Simulation summary

Formula  System  Method  Remark  Initial-state In 1s core-level binding energy shift relative to the In average in the defect-free film [eV]  Initial-state contribution to the In 1s binding energy shift, referenced to the same atom with no defect present [eV]
amorphous In2O3 (a-In2O3)  In atom (bonded to 6 O; 3.46 Å from the defect) at interstitial H (charge +1; as a hydroxyl; nearest metals In at 2.6 Å, In at 2.6 Å, In at 2.6 Å, In at 3.1 Å and In at 3.5 Å)  r2SCAN meta-GGA  not checked against measurements; a learned potential made the glass; without the cell's charged background, about 0.2 eV higher per unit of positive charge; with the core hole its sign may differ  -0.01  -0.03